r²SCAN gives Ta2Ru5Ge (Pbam) an imaginary part of the dielectric constant due to interband transitions at 0.5 eV of 50, an imaginary part of the dielectric constant due to interband transitions at 0.75 eV of 49, an imaginary part of the dielectric constant due to interband transitions at 1 eV of 30, an imaginary part of the dielectric constant due to interband transitions at 1.25 eV of 30, an imaginary part of the dielectric constant due to interband transitions at 1.5 eV of 27 and an imaginary part of the dielectric constant due to interband transitions at 2 eV of 22.

r²SCAN gives BaCaSn3 (Cmce) an imaginary part of the dielectric constant due to interband transitions at 0.5 eV of 13, an imaginary part of the dielectric constant due to interband transitions at 0.75 eV of 17, an imaginary part of the dielectric constant due to interband transitions at 1 eV of 19, an imaginary part of the dielectric constant due to interband transitions at 1.25 eV of 18, an imaginary part of the dielectric constant due to interband transitions at 1.5 eV of 22 and an imaginary part of the dielectric constant due to interband transitions at 2 eV of 23.

r²SCAN gives CrFe3 (Cmmm) an imaginary part of the dielectric constant due to interband transitions at 0.5 eV of 60, an imaginary part of the dielectric constant due to interband transitions at 0.75 eV of 55, an imaginary part of the dielectric constant due to interband transitions at 1 eV of 48, an imaginary part of the dielectric constant due to interband transitions at 1.25 eV of 36, an imaginary part of the dielectric constant due to interband transitions at 1.5 eV of 31 and an imaginary part of the dielectric constant due to interband transitions at 2 eV of 27.

r²SCAN predicts that Li5Pt2Si (P-4m2) has an imaginary part of the dielectric constant due to interband transitions at 0.5 eV of 93, an imaginary part of the dielectric constant due to interband transitions at 0.75 eV of 52, an imaginary part of the dielectric constant due to interband transitions at 1 eV of 33, an imaginary part of the dielectric constant due to interband transitions at 1.25 eV of 24, an imaginary part of the dielectric constant due to interband transitions at 1.5 eV of 24 and an imaginary part of the dielectric constant due to interband transitions at 2 eV of 11.

r²SCAN gives RhTi6N4 (Cmcm) an imaginary part of the dielectric constant due to interband transitions at 3 eV of 11 and an imaginary part of the dielectric constant due to interband transitions at 5 eV of 8.2.

r2SCAN+rVV10 gives Pd2TiTe6 (C2/m) an imaginary part of the dielectric constant due to interband transitions at 0.5 eV of 32, an imaginary part of the dielectric constant due to interband transitions at 0.75 eV of 25, an imaginary part of the dielectric constant due to interband transitions at 1 eV of 20, an imaginary part of the dielectric constant due to interband transitions at 1.25 eV of 23, an imaginary part of the dielectric constant due to interband transitions at 1.5 eV of 19 and an imaginary part of the dielectric constant due to interband transitions at 2 eV of 20.

r²SCAN predicts that Au2Ga (Cmc21) has an imaginary part of the dielectric constant due to interband transitions at 0.5 eV of 95, an imaginary part of the dielectric constant due to interband transitions at 0.75 eV of 92, an imaginary part of the dielectric constant due to interband transitions at 1 eV of 72, an imaginary part of the dielectric constant due to interband transitions at 1.25 eV of 65, an imaginary part of the dielectric constant due to interband transitions at 1.5 eV of 54 and an imaginary part of the dielectric constant due to interband transitions at 2 eV of 30.

r²SCAN predicts that Mg5Pd2Au (Pbam) has an imaginary part of the dielectric constant due to interband transitions at 3 eV of 5.9 and an imaginary part of the dielectric constant due to interband transitions at 5 eV of 2.8.

r²SCAN gives Nb4Cr3Ru (Pmmm) an imaginary part of the dielectric constant due to interband transitions at 3 eV of 27 and an imaginary part of the dielectric constant due to interband transitions at 5 eV of 17.

r²SCAN predicts that V3Ga (Cmcm) has an imaginary part of the dielectric constant due to interband transitions at 3 eV of 26 and an imaginary part of the dielectric constant due to interband transitions at 5 eV of 8.6.

r²SCAN predicts that MgAg2Sb (I4/mmm) has an imaginary part of the dielectric constant due to interband transitions at 0.5 eV of 20, an imaginary part of the dielectric constant due to interband transitions at 0.75 eV of 31, an imaginary part of the dielectric constant due to interband transitions at 1 eV of 34, an imaginary part of the dielectric constant due to interband transitions at 1.25 eV of 26, an imaginary part of the dielectric constant due to interband transitions at 1.5 eV of 24 and an imaginary part of the dielectric constant due to interband transitions at 2 eV of 16.

r²SCAN gives Zr4MoAl3 (P4/mmm) an imaginary part of the dielectric constant due to interband transitions at 0.5 eV of 51, an imaginary part of the dielectric constant due to interband transitions at 0.75 eV of 52, an imaginary part of the dielectric constant due to interband transitions at 1 eV of 43, an imaginary part of the dielectric constant due to interband transitions at 1.25 eV of 36, an imaginary part of the dielectric constant due to interband transitions at 1.5 eV of 34 and an imaginary part of the dielectric constant due to interband transitions at 2 eV of 26.

r²SCAN predicts that YAuZn2 (Cmcm) has an imaginary part of the dielectric constant due to interband transitions at 0.5 eV of 67, an imaginary part of the dielectric constant due to interband transitions at 0.75 eV of 37, an imaginary part of the dielectric constant due to interband transitions at 1 eV of 30, an imaginary part of the dielectric constant due to interband transitions at 1.25 eV of 25, an imaginary part of the dielectric constant due to interband transitions at 1.5 eV of 19 and an imaginary part of the dielectric constant due to interband transitions at 2 eV of 14.

r²SCAN predicts that La3Ga2Sn3 (Cmcm) has an imaginary part of the dielectric constant due to interband transitions at 0.5 eV of 36, an imaginary part of the dielectric constant due to interband transitions at 0.75 eV of 34, an imaginary part of the dielectric constant due to interband transitions at 1 eV of 27, an imaginary part of the dielectric constant due to interband transitions at 1.25 eV of 30, an imaginary part of the dielectric constant due to interband transitions at 1.5 eV of 26 and an imaginary part of the dielectric constant due to interband transitions at 2 eV of 23.

r²SCAN predicts that DyCu2Si2 (I4/mmm) has an imaginary part of the dielectric constant due to interband transitions at 3 eV of 15 and an imaginary part of the dielectric constant due to interband transitions at 5 eV of 9.9.

r²SCAN predicts that Au4In3Sb3 (P3m1) has an imaginary part of the dielectric constant due to interband transitions at 3 eV of 12 and an imaginary part of the dielectric constant due to interband transitions at 5 eV of 4.7.